First-principles data

According to RPBE, argon at the sigma-3 (110) CSL twist boundary of body-centred cubic Mo (areal solute density 1/0.84 nm⁻²) (remark: the same calculation in r2SCAN missed its lab check) has a lowest segregation energy, referenced to a substitutional site in bulk Mo (negative values favour segregation) of -0.50 eV.
According to LAK on r²SCAN geometries, an In atom (bonded to 5 O and 1 H; to 6 O without the defect; 1.85 Å from the defect) at an O vacancy with one H 2.3 Å away (charge -1; as H on metal; the missing O was bonded to 1 In, 2 Ga and 1 Zn; the metals nearest to the vacant site are Ga at 1.6 Å, In at 1.7 Å, Ga at 2.5 Å, Zn at 2.6 Å and In at 3.7 Å) in amorphous indium gallium zinc oxide with an atomic ratio of In:Ga:Zn = 1:2:1 (remark: such values missed their lab check, which had only other elements; a learned potential made the glass; metals trap two of the electrons, and in HSE06 such forms are almost never as stable as charge +1) has a ¹¹⁵In nuclear quadrupole coupling constant (C_Q) of 285 MHz.
According to PBEsol ΔSCF on r²SCAN+rVV10 geometries, a Cl atom (in ClMoO2; bonded to Mo, and to Zn of the surface) of reacted MoO2Cl2 (split into ClMoO2 (on O and Zn) and Cl (on Zn)) on bare wurtzite ZnO(10-10) surface (adsorbate coverage of 0.75 per nm²) (remark: its lab check passed, but had no case like this; other products may be lower) has a BE(Cl 2p3/2) relative to E<sub>vac</sub> of the surface prior to adsorption (single-line experimental calibration) of 203.86 eV.
According to rev-vdW-DF2, inward diffusion of N at the Si-terminated ZrSi2(021) surface (axes c < a < b, the most weakly bound atom of an adsorbed layer of 9.8 N atoms/nm² (6 per cell), with the others left on the surface, from its most stable site up to 2.58 Å deep to that 2.58 to 5.16 Å deep) (remark: not checked against measurements; the layer reconstructs the surface, and other reconstructions may be lower; metastable, as a structure with one of the layer's atoms under the surface lies lower) has an overall activation energy (no ZPE) of 2.21 eV, a zero-point energy correction to the barrier of -0.02 eV and a pre-exponential factor at 300 °C of 7.7e+12 s⁻¹.